Calculated properties

formula & space group & method & remark & result \\
\hline
TaGe$_2$ & I4/mmm, #139 & hybrid DFT (HSE06) & - & density of states within about 0.2 eV of the Fermi energy 0.221 states/eV per atom; mean magnitude of the group velocity on the Fermi surface 9.689 10⁵ m/s \\
Pd$_4$AuGaP & P4/mmm, #123 & PBEsol+SOC & doubtful & density of states within about 0.2 eV of the Fermi energy 0.366 states/eV per atom \\
Ti$_4$NiAg & P4/mmm, #123 & DFT (PBEsol) & - & density of states within about 0.2 eV of the Fermi energy 0.689 states/eV per atom; isotropic shear modulus μ (Hill approximation) 57.91 GPa; Young's modulus (Voigt–Reuss–Hill average) 152.4 GPa; single-crystal elastic constant C11 226.8 GPa; single-crystal elastic constant C12 73.04 GPa; single-crystal elastic constant C13 119.8 GPa \\
TiCoAg & I4mm, #107 & BLYP & - & density of states within about 0.2 eV of the Fermi energy 0.615 states/eV per atom; mean magnitude of the group velocity on the Fermi surface 2.590 10⁵ m/s \\